- Al2Si2Sr3 in Immm, (010) facet, 11.9 Å film: DFT-r2SCAN specific surface energy 0.92 J m⁻²
- CoO6PbRu in P312, (11-20) facet, 5.0 Å film: DFT-PBEsol maximum spin magnetic moment on a single atom 1.750 μ_B
- Ir2RuW3 in P4/mmm, (101) facet, 8.0 Å film: DFT-r2SCAN avg. NN distance r_NN 2.634 Å, slab thickness between the outermost nuclei 6.909 Å, minimum interatomic distance 2.533 Å
- Ga4O8V in C2/m, Si incorporated on the Ga sublattice (4-fold site), 1 in 8: r²SCAN50 (remark: doubtful) theoretical widest DOS gap near the Fermi level E_F 5.674 eV
- Ag4Pd5 in I4/mmm, neutral Ag monovacancy, 27-atom cell, Ag-rich: TM (remark: doubtful: it includes the strain energy of another functional's geometry) formation energy 1.88 eV
- Ba4Al4P4ON in Cmmm: DFT-PBEsol average volume per atom 23.8 Å3/atom
- CFe2SiU in Cmcm, (100) facet, 3.7 Å film: DFT-r2SCAN (remark: doubtful) work function φ 4.68 eV
- MoNiRu2, (100) thin film, about 8 Å thick ({11-20} on the underlying hexagonal axes), with Co for the outermost Ni: DFT-r2SCAN net spin moment 0.21 Bohr magnetons per atom